Crystal  Space group  Method  Largest atomic moment [μB]  Magnetisation [T]  Lead of parallel spins over the best other order [meV per magnetic atom]
Fe3MgGe2O8  R-3m, #166  r²SCAN+U  3.48  0.00  -12